With HSE06 on r2SCAN geometries, we obtain for the 24 In atoms in amorphous InGaZnO4 (defect-free, quenched sample 7) (remark: such values missed their lab check, which had only other elements; a learned potential made the glass) a ¹¹⁵In C_Q magnitude averaged over all sites of 213 MHz, a mean absolute ¹¹⁵In C_Q of the 12 InO5 sites of 194 MHz and a mean absolute ¹¹⁵In C_Q of the 10 InO6 sites of 232 MHz.